Formula; Case; Theory; Remark; Quadrupole coupling C_Q of ¹⁷O [MHz]
am-InGaZnO4; "O atom (bonded to 1 In, 1 Ga and 2 Zn; 2.98 Å from the defect) at interstitial H (charge +1; as a hydroxyl; nearest metals Ga at 2.4 Å, Zn at 2.5 Å, Zn at 2.7 Å, Zn at 2.8 Å and Ga at 2.9 Å)"; LAK on r2SCAN geometries; "such values missed their lab check; a learned potential made the glass; includes a lasting rearrangement of the glass"; -2.74